DFT results

Formula; System; Theory; Result
isolated neutral Zn–Br diatomic system; lowest-lying state found, taken as positive with the positive pole at Br; scalar-relativistic r2SCAN; "electric dipole moment μ(r = 2 Å) -1.18 D; electric dipole moment μ(r = 2.2 Å) -2.03 D"
an isolated pair of neutral Ar and Te atoms; lowest electronic state found, positive if the Te end is positive; scalar-relativistic r2SCAN; "electric dipole moment μ(r = 0.25 Å) 3.39 D; electric dipole moment μ(r = 0.3 Å) 1.85 D; electric dipole moment μ(r = 0.35 Å) 2.58 D; electric dipole moment μ(r = 0.4 Å) -3.71 D; electric dipole moment μ(r = 0.45 Å) -3.74 D; electric dipole moment μ(r = 0.5 Å) -3.42 D"